DFT results

HSE gives an O interstitial adjacent to an O interstitial in ferroelectric orthorhombic hafnia (charge +1, spin 1/2, about C1 symmetry, nucleus: O with 1 O at 1.43 Å and 2 Hf at 2.07 to 2.11 Å, part of the defect, 2.54 Å from the atom with the most spin) (remark: this charge is never the stable one; the electron may be partly the host's own) a ¹⁷O isotropic hyperfine coupling constant of -0.22 MHz, an anisotropic part b of the ¹⁷O hyperfine interaction (A∥ = a_iso + 2b) of -4.02 MHz, a quadrupolar coupling constant χ of oxygen-17 of -17.9 MHz, a quadrupolar asymmetry parameter ηQ of 0.31, a N↑ − N↓ in the atom's Voronoi cell of 0.016 electrons and an integrated p spin density inside the atomic PAW sphere of 0.016 electrons.
LAK with a full core hole on r²SCAN geometries predicts that an O atom (neighbours In at 2.01 Å (which has 5 O), In at 2.08 Å (5 O), In at 2.09 Å (6 O)) in amorphous In-Zn mixed oxide with a molar In-to-Zn ratio of 5:1 (pristine structure from quench run 1, 1 eV line broadening, absolute energy scale set by the measured peak of ZnO) (remark: such values missed their lab check; a learned potential made the glass) has an E_onset (O K-edge, σ = 0.25 Mb) of 531.42 eV, an intensity-weighted mean energy of the O K-edge absorption (528–548 eV) of 538.23 eV, an E_peak (O K-edge XAS, peak 1 of 3) of 533.1 eV, a hν at the 2nd of 3 O K-edge absorption maxima of 536.8 eV and an energy of the 3rd of 3 peaks in the O K-edge XAS spectrum of 543.3 eV.
ωB97M-V/SMD//B3LYP-D4 gives the aqueous-phase reaction Si(OH)3-Si(SiH3)(GeH3)2 + F⁻ (Si–Si cleavage, SiGe cluster model) (1 M etchant, 3 more waters treated explicitly, associative channel) (remark: this method missed its lab check) a ΔEel(separated reactants → reactant complex) of -60.2 kJ mol⁻¹, an electronic energy of the first transition state (Si-F bond formation) relative to the separated reactants of -48.9 kJ mol⁻¹, a ΔE_elec of the first intermediate (adduct) vs. separated reactants of -61.6 kJ mol⁻¹, a TS2 electronic energy referenced to the free reactants (Si-Si bond-breaking step) of -54.2 kJ mol⁻¹, an electronic energy change from the isolated reactants to the second intermediate (bond cleaved, center bearing a new group) of -85.4 kJ mol⁻¹ and an E_elec(TS3, H transfer) − ΣE_elec(isolated reactants) of -54.8 kJ mol⁻¹.
LAK on r²SCAN geometries gives a Zn atom (bonded to 4 O at 1.91 to 2.13 Å) in a-InGaZnO (In:Ga:Zn = 5:1:6) (undefected host, quenched structure no. 7) (remark: such values missed their lab check; a learned potential made the glass) a zinc-67 quadrupolar coupling C_Q of 19.4 MHz.
r²SCAN molecular dynamics predicts that the recoil ejection of H2O from the surface of initially bare amorphous InGaZnO4, then with 6.0 HCl per nm² added (recoil group: whole H2O, direction: outward normal, surface attachment: 1 O-Ga bond, depth of group's O below highest atom: 1.87 Å, cell: 1.16 nm², temperature: 0 K) (remark: not checked against measurements; a learned potential made the glass) has an estimated outward kinetic energy of the ejected H2O after a recoil of 3.097 eV of 0.25 eV and an estimated outward kinetic energy of the ejected H2O after a recoil of 4.13 eV of 1.27 eV.
harmonic transition-state theory on optB88-vdW//rev-vdW-DF2 predicts that the reaction Al(N(CH3)2)3* → Al(N(CH3)2)2* + N(CH3)2* on Al/Ni-terminated NiAl(110) precovered with 3.0 (EtCp) per nm² (surface cell area 1.64 nm²) (remark: the same calculation in rev-vdW-DF2 missed its lab check on clean surfaces' barriers; it may split as it lands; the layer rearranges into a higher form than its reference, and a lower one may exist; may be too fast, as any rise to the separated fragments isn't counted) has a log10 of the forward rate constant in s⁻¹ at 200 °C of -15.1, a log10 of the forward rate constant in s⁻¹ at 300 °C of -10.8 and a log10 of the forward rate constant in s⁻¹ at 400 °C of -7.9.
HSE06 (partly with r²SCAN force constants) + T-matrix predicts that H incorporated on the C sublattice in 3C-silicon carbide [No. 216] (defect charge of +3) (remark: not checked against measurements; the defect's scattering is probably a little low; a charged defect's resonance can depend on the cell's size; from a small supercell, whose images affect the defect strongly; rough, as an atom is too loosely held to be harmonic) has a lowest resonance frequency of phonon scattering from scattering phase shifts, sharp and broad resonances alike of 4.8 THz.
GGA-PBEsol predicts that antipolar orthorhombic Pbca Hf0.75Zr0.25O2 with a magnesium cation fraction of 3.12% and a compensating oxygen-vacancy concentration of 1.56% of O sites (relaxed lattice parameters and positions (zero stress), one Hf23Zr8MgO63 SQS, no configurational averaging) (remark: not checked against measurements) has a minimum pseudocubic lattice parameter of 4.997 angstrom, a length of the middle pseudocubic axis of 5.064 angstrom and a longest cell edge in the pseudocubic setting of 5.219 angstrom.
HSE06 at r²SCAN's lattice gives Mg incorporated on the Ga sublattice adjacent to O incorporated on the P sublattice in gallium(III) phosphide (charge -1, Cs symmetry, local vibrational mode: the 3rd highest of 3, in a phonon gap) (remark: its lab check passed, but had no case like this) a harmonic vibrational frequency (64-site supercell, single k-point) of 283 cm⁻¹.
TASK predicts that an O vacancy with added F near the interface of orthorhombic Hf0.5Zr0.5O2(100) on amorphous SiO2 (within orthorhombic-phase Hf0.5Zr0.5O2 at a distance of 5.9 Å from interface 1) (remark: one site in one model; the same calculation in HSE06 missed its lab check) has a position of the +1/0 level above the valence-band top of orthorhombic Hf0.5Zr0.5O2 of 4.87 eV.
RPBE//r²SCAN+rVV10 predicts that the etch step *Al + *OH + HCl(g) + H2O(g) → *Al-Cl + H2O(g) + H2O(g) (HCl turning OH into H2O, with H2O as the proton's relay) on a-Al2O3, surface OH number density = 7.2 per nm² (1.11 nm² surface cell) (remark: not checked against measurements; a barrierless path may exist; a higher saddle may lie on the way; one patch of a glass that a learned potential made; other bonds change too; the saddle covers only a later part of the step; the saddle covers only part of the step; the saddle may be that of another motion; the surface is metastable, as it has a lower form) has a barrier for the reverse step, starting from the adsorbed products of 0.16 eV.
PBE0-D3(BJ)/SMD//B3LYP-D4 predicts that the aqueous cleavage of the Hf-N bond of Hf(OH)3-NHHf(OH)3 (a cluster model of the oxidised surface of a nitride of Hf) by water (3 further explicit waters, in pure water, hydrolysis) (remark: this method missed its lab check; the change with temperature is unreliable; the metal has fewer neighbors than in many solids, so may react far more easily than its film; the metal may hold too few waters; ωB97M-V's barriers on metals are below measured ones; forms with a further bridge, which can be much lower, were left out) has a log₁₀(k_TST/s⁻¹) per bond (pure H₂O, 80 °C) of 3.4 and a log₁₀(k_TST/s⁻¹) per bond (pure H₂O, 160 °C) of 4.9.
GGA-PBEsol predicts that the pure Cu (fcc) Σ9 (221)[1-10] symmetric tilt boundary (loading along the GB normal at 0 K, no Poisson relaxation, 80-site bicrystal cell, narrowest dimension 5.1 Å, GB separation 12 Å, cutoff 450 eV, strain from clean bicrystal length L0, σ > 0 in tension) (remark: not fully relaxed) has a σn at ε = 21% of 11.0 GPa.
r²SCAN+rVV10 gives the reaction SnH4(g) + H* → SnH3* + H2(g) (exchange with a surface group; the molecule's Sn atom gives one of its own H atoms to the leaving group, and takes the surface's) at a surface Si atom at a step's edge on H-terminated Si(001)-(2×1) with nonrebonded SB steps (4.73 nm² surface cell) a zero-point vibrational energy (ZPVE) correction to the barrier height, measured from the adsorbed state of -0.10 eV, a ΔE_ZPE of the TS with respect to the separated reactants of -0.07 eV, a ZPE(adsorbed state before reaction) − ZPE(separated reactants) of 0.03 eV and a ΔE_ZPE of the overall reaction, from separated reactants to separated products of -0.07 eV.
TASK on r²SCAN geometries gives InAlP2 (P-4m2) with Se on 3.12% of the P sites (6.8×10²⁰ cm⁻³) (ordered alloy, periodic array of neutral dopants, at the undoped r2SCAN lattice, no spin-orbit coupling) (remark: the same calculation in HSE06 missed its lab check) a m*_opt (undoped host, rigid bands, same electron concentration) of 0.470 m₀ and an unscreened plasma energy of the undoped host in the rigid-band approximation at the same electron concentration of 1.41 eV.
r²SCAN+rVV10 predicts that a C atom (bonded to 2 H, N and C) of intact adsorbed HNEtMe on bare Mo(110) surface (adsorbed at an areal density of 0.89/nm²) has a C–H bond length of 1.10 angstrom, a C–N bond length of 1.49 angstrom, a d(C–C) of 1.51 angstrom and a height relative to the topmost heavy atom of the surface before adsorption of 3.2 angstrom.
r²SCAN gives a hydroxyl's O at interstitial H (charge -1; with two electrons trapped on metals) in a-InGaZnO (In:Ga:Zn = 2:3:1) (remark: such values missed their lab check; a learned potential made the glass; some sites may ionize in a larger cell; some sites aren't minima in HSE06; some sites include a lasting rearrangement of the glass; most sites are probably less stable than at charge +1) an average absolute ¹⁷O quadrupole coupling constant C_Q for 34 sites of 5.53 MHz, a minimum absolute nuclear quadrupole coupling constant C_Q of oxygen-17 among 34 sites of 3.54 MHz, a greatest magnitude of C_Q = e²qQ/h for ¹⁷O among 34 sites of 8.14 MHz, a variability (1 SD) in the magnitude of the ¹⁷O QCC (C_Q) across 34 sites of 0.93 MHz, an average absolute quadrupolar coupling constant C_Q of O-17, 3 sites bonded to 2 Ga of 6.20 MHz and a ¹⁷O NMR quadrupolar coupling magnitude abs(C_Q), averaged over the 6 sites with 2 O–In and 1 O–Ga bonds each of 5.41 MHz.
HSE predicts that Hg incorporated on the Zr sublattice in monoclinic zirconium dioxide (charge -1, spin 1/2, about C1 symmetry, nucleus: Hg with 6 O at 2.12 to 2.43 Å, part of the defect, 2.2 Å from the atom with the most spin) (remark: this charge is never the stable one; the isotropic part lacks core polarization) has an isotropic ¹⁹⁹Hg hyperfine coupling a of -1834 MHz and an anisotropic ¹⁹⁹Hg hyperfine constant b (A∥ = a + 2b) of -115 MHz.
BEEF-vdW on rev-vdW-DF2 geometries gives an ordered monolayer of the sulfonic acid C6H6O3S (R-SO3H → RSO3* + ½ H2, R = phenyl) on bare Ir(111) (5.24 molecules per nm², 2 per cell) (remark: not checked against measurements; a thicker slab probably binds a little more strongly) a grafting energy per molecule from the vapour onto the ungrafted surface (favourable when negative) of -0.47 eV.
r²SCAN+rVV10 predicts that the reaction Si-O + HBr → Si-Br + H-O of one molecule with one Si-O bond in borophosphosilicate glass with three B and two P to 14 Si (modelled as Si28B6P4O75) (at one 1.61 Å bond picked as typical, with the attacked Si bonded to 4 O, and the leaving O to 2 Si at an angle of 150° to the bond) (remark: the glass is a bond-switching model) has a zero-point energy correction to the pre-reaction complex energy (relative to the free gas and the empty glass) of 0.05 eV and a ΔE_ZPE for the reaction (starting from the free gas and the empty glass) of 0.14 eV.
ωB97X-V gives the transition state for the gas-phase ligand-exchange reaction ReCl5 + BH3 → ReHCl4 + BH2Cl (triplet pathway, step 2 of 2) an absolute frequency of the imaginary mode of 84 cm⁻¹, a net Hirshfeld charge on the first reactant moiety of -0.04 e and a spin density summed over the first reactant's atoms of 2.01.
GGA-PBEsol gives the band of the torsion of OH bonded to Si (one mode per cell) at the reacting site before the step O-HfI3* + NH3 → O-HfI2(NH2)* + HI (earlier: HfI4 binds at O-H and loses I as HI) on SiO2(101) (α-cristobalite, 4.9 single silanols/nm²) (cell area 1.6 nm²) (remark: such values missed their lab check in r2SCAN+rVV10) a harmonic frequency of 477 cm⁻¹.
ωB97M-V//ωB97X-D3(BJ) gives an intermediate complex in the ligand exchange W(CH3)Cl4 + Al(CH3)3 → W(CH3)2Cl3 + Al(CH3)2Cl in the gas phase (multiplicity 2, with the old bond retained and the new bond formed) (remark: not checked against measurements; strong spin-orbit coupling is left out) a H − H(separated reactants) at 298 K of -85.6 kJ mol⁻¹.
DD-RSH-CAM gives As in an interstitial position in ordered Ga0.5Al0.5Sb [No. 115] (ordered alloy) a nearest-neighbour distance dNN of As (neighbour: Ga), charge +1 of 2.37 angstrom and a nearest-neighbour distance dNN of As (neighbour: Ga), charge -1 of 2.39 angstrom.